Formula  Symmetry  Theory  net magnetic moment μ [Bohr magnetons per atom]
BaMoRe2As3 (barium molybdenum rhenium arsenide)  Pm  DFT (PBE)  0.0
AgWF8  P21/m  r2SCAN+U  0.0
KCu3O2 (potassium copper oxide)  P-3m1  r2SCAN meta-GGA  0.0
LuYF6 (lutetium yttrium fluoride)  P-3  r2SCAN meta-GGA  0.0
Li2CoTiO4 (lithium cobalt titanium oxide)  P2/m  r2SCAN+U  0.0
R-Nb2O5  -  r2SCAN meta-GGA  0.0
PtInI7 (platinum indium iodide)  P-1  r2SCAN+rVV10  0.0
Mo5B3 (molybdenum boride)  I4/mcm  DFT (PBE)  0.0
RbYTe5 (rubidium yttrium telluride)  P4bm  r2SCAN+rVV10  0.0
GdPd2Sn  Fm-3m  r2SCAN meta-GGA  0.0
CaAl2O7B2  R-3c  r2SCAN meta-GGA  0.0
NiTa3S6 (nickel tantalum sulfide)  Cm  r2SCANh  0.2